Simulation summary

Within hybrid DFT (HSE06), the (010) surface of GaAl2As3 (space group Cmc21) (10.4 Å film) is found to have an ionization energy of 5.6 eV.